Simulation summary

Crystal	Space group	Case	Theory	Remark	Result	experimental value
InAl2N3	#156	at 4.5 GPa	PET-OMAD-S (machine-learned potential)	-	mean phonon thermal conductivity κph at a temperature of 300 K 80.88 W/(m·K); phonon thermal conductivity perpendicular to the c-axis at 300 K 101.4 W/(m·K); lattice thermal conductivity κL along c at 300 K 39.75 W/(m·K); isotropic average of the lattice thermal conductivity tensor at 300 K in the absence of isotopic disorder 81.34 W/(m·K)	-
Li2GeF6	#162	-	DFT (r2SCAN)	doubtful: two programs disagree under PBEsol	mean phonon thermal conductivity κph at a temperature of 300 K 4.346 W/(m·K); phonon thermal conductivity perpendicular to the c-axis at 300 K 3.826 W/(m·K); isotropic average of the lattice thermal conductivity tensor at 300 K in the absence of isotopic disorder 4.373 W/(m·K)	-
Li2O	Fm-3m	+3% uniaxial strain along [111]	DFT-PBEsol	doubtful	mean phonon thermal conductivity κph at a temperature of 300 K 17.07 W/(m·K)	-
InGaO3	#161	-	PET-MAD-S 1.6 (machine-learned potential)	-	mean phonon thermal conductivity κph at a temperature of 300 K 11.51 W/(m·K); phonon thermal conductivity perpendicular to the c-axis at 300 K 11.29 W/(m·K); lattice thermal conductivity κL along c at 300 K 11.95 W/(m·K); isotropic average of the lattice thermal conductivity tensor at 300 K in the absence of isotopic disorder 11.55 W/(m·K)	-
Mg4ZnO5	#166	-	DFT (r2SCAN)	-	mean phonon thermal conductivity κph at a temperature of 300 K 15.18 W/(m·K); phonon thermal conductivity perpendicular to the c-axis at 300 K 18.46 W/(m·K); lattice thermal conductivity κL along c at 300 K 8.596 W/(m·K); isotropic average of the lattice thermal conductivity tensor at 300 K in the absence of isotopic disorder 16.00 W/(m·K)	-
Ga2AlN3	#119	-	PET-OMAD-S (machine-learned potential)	-	mean phonon thermal conductivity κph at a temperature of 300 K 103.5 W/(m·K); phonon thermal conductivity perpendicular to the c-axis at 300 K 116.0 W/(m·K); isotropic average of the lattice thermal conductivity tensor at 300 K in the absence of isotopic disorder 112.1 W/(m·K)	-
2H delafossite InCuO2	-	-	PET-MAD-S 1.6 (machine-learned potential)	-	mean phonon thermal conductivity κph at a temperature of 300 K 18.90 W/(m·K); phonon thermal conductivity perpendicular to the c-axis at 300 K 16.90 W/(m·K); lattice thermal conductivity κL along c at 300 K 22.89 W/(m·K); isotropic average of the lattice thermal conductivity tensor at 300 K in the absence of isotopic disorder 19.32 W/(m·K)	-
r-BN	R3m	at 1.5 GPa	r2SCAN+rVV10	doubtful: two programs disagree under rev-vdW-DF2	mean phonon thermal conductivity κph at a temperature of 300 K 281.4 W/(m·K); phonon thermal conductivity perpendicular to the c-axis at 300 K 415.0 W/(m·K); lattice thermal conductivity κL along c at 300 K 14.17 W/(m·K); isotropic average of the lattice thermal conductivity tensor at 300 K in the absence of isotopic disorder 343.8 W/(m·K)	BN (cubic, F-43m) at ambient pressure: thermal conductivity 6 W/(cm K) (polycrystal); BN (h-BN, P63/mmc) at ambient pressure: thermal conductivity 390 W/(m K) (in the basal plane, 298 K); BN (hexagonal (α-BN), P63/mmc) at ambient pressure: thermal conductivity 2.9 W/(m K) (along c)
Y3Sc2InN6	#156	-	PET-OMat-S (machine-learned potential)	doubtful	mean phonon thermal conductivity κph at a temperature of 300 K 7.079 W/(m·K); phonon thermal conductivity perpendicular to the c-axis at 300 K 7.565 W/(m·K); lattice thermal conductivity κL along c at 300 K 6.106 W/(m·K); isotropic average of the lattice thermal conductivity tensor at 300 K in the absence of isotopic disorder 7.081 W/(m·K)	-
GaAl3N4	#166	-	PET-OMat-S (machine-learned potential)	-	mean phonon thermal conductivity κph at a temperature of 300 K 15.29 W/(m·K); phonon thermal conductivity perpendicular to the c-axis at 300 K 18.51 W/(m·K); lattice thermal conductivity κL along c at 300 K 8.851 W/(m·K); isotropic average of the lattice thermal conductivity tensor at 300 K in the absence of isotopic disorder 15.36 W/(m·K)	-
Al4P3As	P-4m2	-1.6% uniaxial strain along [100]	PET-OMat-S (machine-learned potential)	-	mean phonon thermal conductivity κph at a temperature of 300 K 43.12 W/(m·K); phonon thermal conductivity perpendicular to the c-axis at 300 K 48.91 W/(m·K); lattice thermal conductivity κL along c at 300 K 31.53 W/(m·K); isotropic average of the lattice thermal conductivity tensor at 300 K in the absence of isotopic disorder 43.12 W/(m·K)	-
BeO	P42/mnm	-	PET-OMat-S+D3(BJ) (machine-learned potential)	-	mean phonon thermal conductivity κph at a temperature of 300 K 216.0 W/(m·K); phonon thermal conductivity perpendicular to the c-axis at 300 K 168.0 W/(m·K); lattice thermal conductivity κL along c at 300 K 311.9 W/(m·K); isotropic average of the lattice thermal conductivity tensor at 300 K in the absence of isotopic disorder 218.1 W/(m·K)	BeO (P63mc): thermal conductivity 209 W/(m K) (311 K), thermal conductivity 2.2 W/(cm K) (ceramic, 99.5% BeO); BeO (bromellite, P63mc): thermal conductivity 370 W/(m K) (in the basal plane)
hexagonal perovskite CsMgCl3	-	-	PET-OMAD-S+D3(BJ) (machine-learned potential)	-	mean phonon thermal conductivity κph at a temperature of 300 K 1.537 W/(m·K); phonon thermal conductivity perpendicular to the c-axis at 300 K 0.615 W/(m·K); lattice thermal conductivity κL along c at 300 K 3.382 W/(m·K); isotropic average of the lattice thermal conductivity tensor at 300 K in the absence of isotopic disorder 1.574 W/(m·K)	-
BeZnSeTe	Pmm2	+1.2% uniaxial strain along [001]	PET-MAD-S 1.6 (machine-learned potential)	-	mean phonon thermal conductivity κph at a temperature of 300 K 19.07 W/(m·K); isotropic average of the lattice thermal conductivity tensor at 300 K in the absence of isotopic disorder 20.69 W/(m·K)	-
AlBN2	#31	at 8 GPa	PET-OMat-S (machine-learned potential)	-	mean phonon thermal conductivity κph at a temperature of 300 K 79.22 W/(m·K); isotropic average of the lattice thermal conductivity tensor at 300 K in the absence of isotopic disorder 81.07 W/(m·K)	-
Sn	#12	-	PET-OMAD-S (machine-learned potential)	metallic, and in good metals electrons carry most of the heat; the lattice part leaves out scattering by electrons, so may be too high	mean phonon thermal conductivity κph at a temperature of 300 K 2.869 W/(m·K); isotropic average of the lattice thermal conductivity tensor at 300 K in the absence of isotopic disorder 2.906 W/(m·K)	Sn (I41/amd): thermal conductivity 0.666 W/(cm K) (300 K, high-purity)
KZnP	P63/mmc	-	DFT (r2SCAN)	doubtful: two programs disagree under PBEsol	mean phonon thermal conductivity κph at a temperature of 300 K 7.151 W/(m·K); phonon thermal conductivity perpendicular to the c-axis at 300 K 9.347 W/(m·K); isotropic average of the lattice thermal conductivity tensor at 300 K in the absence of isotopic disorder 7.542 W/(m·K)	-
Mg4ZnSe5	I-4m2	-	DFT (r2SCAN)	-	mean phonon thermal conductivity κph at a temperature of 300 K 14.61 W/(m·K); phonon thermal conductivity perpendicular to the c-axis at 300 K 16.46 W/(m·K); isotropic average of the lattice thermal conductivity tensor at 300 K in the absence of isotopic disorder 15.63 W/(m·K)	-
LiScSeTe	#156	-	DFT (r2SCAN)	-	mean phonon thermal conductivity κph at a temperature of 300 K 5.402 W/(m·K); phonon thermal conductivity perpendicular to the c-axis at 300 K 7.148 W/(m·K); lattice thermal conductivity κL along c at 300 K 1.910 W/(m·K); isotropic average of the lattice thermal conductivity tensor at 300 K in the absence of isotopic disorder 5.513 W/(m·K)	-
ZnSe	-	+2% biaxial strain in the (110) plane	DFT (r2SCAN)	-	mean phonon thermal conductivity κph at a temperature of 300 K 16.72 W/(m·K); isotropic average of the lattice thermal conductivity tensor at 300 K in the absence of isotopic disorder 17.82 W/(m·K)	unstrained ZnSe (F-43m): thermal conductivity 18 W/(m K) (300 K, CVD material)
ZnO	-	+2% uniaxial strain along [11-20]	PET-OMat-S (machine-learned potential)	-	mean phonon thermal conductivity κph at a temperature of 300 K 43.77 W/(m·K); phonon thermal conductivity perpendicular to the c-axis at 300 K 41.35 W/(m·K); lattice thermal conductivity κL along c at 300 K 48.60 W/(m·K); isotropic average of the lattice thermal conductivity tensor at 300 K in the absence of isotopic disorder 47.58 W/(m·K)	unstrained ZnO (P63mc): thermal conductivity 54 W/(m K) (single crystal, along c, 300 K); unstrained ZnO (wurtzite, P63mc): thermal conductivity 60 W/(m K) (300 K), thermal conductivity 60 W/(m K) (in the basal plane)
Sc2AlN3	#164	+0.8% biaxial strain in the (0001) plane	PET-OMat-S (machine-learned potential)	-	mean phonon thermal conductivity κph at a temperature of 300 K 14.44 W/(m·K); phonon thermal conductivity perpendicular to the c-axis at 300 K 14.41 W/(m·K); lattice thermal conductivity κL along c at 300 K 14.51 W/(m·K); isotropic average of the lattice thermal conductivity tensor at 300 K in the absence of isotopic disorder 14.45 W/(m·K)	-
HfZrSi2O8	#82	-	PET-OMat-S (machine-learned potential)	-	mean phonon thermal conductivity κph at a temperature of 300 K 10.94 W/(m·K); phonon thermal conductivity perpendicular to the c-axis at 300 K 12.99 W/(m·K); lattice thermal conductivity κL along c at 300 K 6.834 W/(m·K); isotropic average of the lattice thermal conductivity tensor at 300 K in the absence of isotopic disorder 11.04 W/(m·K)	-
GaAlAsSb	#25	at 3 GPa	PET-OMat-S (machine-learned potential)	-	mean phonon thermal conductivity κph at a temperature of 300 K 29.37 W/(m·K); isotropic average of the lattice thermal conductivity tensor at 300 K in the absence of isotopic disorder 29.83 W/(m·K)	-
Sr2PI	#164	-	DFT (r2SCAN)	doubtful: two programs disagree under PBEsol	mean phonon thermal conductivity κph at a temperature of 300 K 1.350 W/(m·K); phonon thermal conductivity perpendicular to the c-axis at 300 K 1.584 W/(m·K); lattice thermal conductivity κL along c at 300 K 0.882 W/(m·K); isotropic average of the lattice thermal conductivity tensor at 300 K in the absence of isotopic disorder 1.351 W/(m·K)	-
CdHgTe2	#115	3 + 3 superlattice	DFT (r2SCAN)	-	mean phonon thermal conductivity κph at a temperature of 300 K 1.055 W/(m·K); phonon thermal conductivity perpendicular to the c-axis at 300 K 1.121 W/(m·K); isotropic average of the lattice thermal conductivity tensor at 300 K in the absence of isotopic disorder 1.059 W/(m·K)	-
Hf2SeS3	#164	-	r2SCAN+D3(BJ)	-	mean phonon thermal conductivity κph at a temperature of 300 K 9.571 W/(m·K); phonon thermal conductivity perpendicular to the c-axis at 300 K 12.92 W/(m·K); lattice thermal conductivity κL along c at 300 K 2.876 W/(m·K); isotropic average of the lattice thermal conductivity tensor at 300 K in the absence of isotopic disorder 9.631 W/(m·K)	-
HfO2	P42/nmc	at 7.5 GPa	DFT-PBEsol	doubtful: two programs disagree under PBEsol	mean phonon thermal conductivity κph at a temperature of 300 K 7.567 W/(m·K); phonon thermal conductivity perpendicular to the c-axis at 300 K 8.263 W/(m·K); lattice thermal conductivity κL along c at 300 K 6.176 W/(m·K); isotropic average of the lattice thermal conductivity tensor at 300 K in the absence of isotopic disorder 7.577 W/(m·K)	HfO2 (monoclinic, P21/c) at ambient pressure: thermal conductivity 1.67 W/(m K) (311 K); HfO2 (phase not stated) at ambient pressure: thermal conductivity 1.7 W/(m K) (typical insulator ceramic), thermal conductivity 1.67 W/(m K) (311 K)
Na2Mg2AsBi	#99	-	DFT-PBEsol	-	mean phonon thermal conductivity κph at a temperature of 300 K 1.244 W/(m·K); phonon thermal conductivity perpendicular to the c-axis at 300 K 1.435 W/(m·K); lattice thermal conductivity κL along c at 300 K 0.860 W/(m·K); isotropic average of the lattice thermal conductivity tensor at 300 K in the absence of isotopic disorder 1.260 W/(m·K)	-
rock-salt BaS	-	-	DFT-PBEsol	-	mean phonon thermal conductivity κph at a temperature of 300 K 7.420 W/(m·K); isotropic average of the lattice thermal conductivity tensor at 300 K in the absence of isotopic disorder 7.459 W/(m·K)	-
InAlPAs	#156	at 3 GPa	PET-MAD-S 1.6 (machine-learned potential)	-	mean phonon thermal conductivity κph at a temperature of 300 K 33.76 W/(m·K); phonon thermal conductivity perpendicular to the c-axis at 300 K 36.43 W/(m·K); lattice thermal conductivity κL along c at 300 K 28.42 W/(m·K); isotropic average of the lattice thermal conductivity tensor at 300 K in the absence of isotopic disorder 33.85 W/(m·K)	-
RbBiO2	#15	-	PET-OMAD-S (machine-learned potential)	-	mean phonon thermal conductivity κph at a temperature of 300 K 1.478 W/(m·K); isotropic average of the lattice thermal conductivity tensor at 300 K in the absence of isotopic disorder 1.480 W/(m·K)	-